First-principles data

Si3GeS4Se4 in P1; RPA@r²SCAN; mixing energy relative to GeSSe and SiSSe in the Cc structure: -0.739 meV/atom